DFT results

According to HSE, the (110) surface of LaMoO4F in C2/m (ending in F over O, from the bulk band edges) has an electron affinity χ of 4.3 eV.